compound; space group; system; method; electron affinity χ [eV]
Rb2NiS2; -; (010) film, about 11 Å thick (on the ordered crystal's own axes), with O for the outermost S; DFT-PBEsol; 2.2
CrPS3Te; C2/m; sheet, 1 layer; HISS; 4.8
orthorhombic Ga2AlPAs2; Imm2, #44; (010) face, film thickness 4.0 Å; HSE06@PBE; 3.3
trigonal TlCrOsO6; P312, #149; (11-20) face, film thickness 10.2 Å; EV93; 5.2
cubic FrTlCl3; Fm-3m, #225; (110) face, film thickness 11.7 Å; HISS; 4.7
monoclinic RbHgBr3; C2/m, #12; (110) face, film thickness 8.3 Å; MS0; 3.9
orthorhombic FrAgS; Cmcm, #63; (010) face, film thickness 13.7 Å; DFT-PBEsol; 2.1
In2Te3; C2/m; sheet, 2 layers; DFT (LDA); 4.4
monoclinic Ca2SiO4; C2/c, #15; (001) face, film thickness 11.9 Å; HISS; 1.9
trigonal CdZn2STe2; P3m1, #156; (11-20) face, film thickness 6.4 Å; PBEsol+D3(BJ); 3.6
tetragonal Sr2CuGe2O7; P-421m, #113; (100) face, film thickness 8.3 Å; DFT-PBEsol; 4.1
monoclinic Ge2SeTe; Cm, #8; (010) face, film thickness 10.1 Å; DFT-PBEsol; 4.2